Computed values

DFT (PBEsol) predicts that CeRuFe [Imma] has a DOS within ~0.2 eV of E_F of 1.374 states/eV per atom, a spin polarisation in the vicinity of the Fermi level of -33.01 % and a maximum atom-resolved spin moment of 1.842 μB. hybrid DFT (HSE06) predicts that Pd3Au2Ga2 [C2/m] (ε = -3% along [001], all other strain components zero) has a DOS within ~0.2 eV of E_F of 0.260 states/eV per atom, a strain energy per atom of 7.471 meV atom⁻¹ and a σ (uniaxial, tension positive) of -5.150 GPa. TM predicts that gray As (pressurized to 2 GPa) has a DOS within ~0.2 eV of E_F of 0.067 states/eV per atom. mTASK predicts that PbGeSi [P-3m1] ((0001) biaxial strain, ε = -2.4%) has a DOS within ~0.2 eV of E_F of 0.282 states/eV per atom.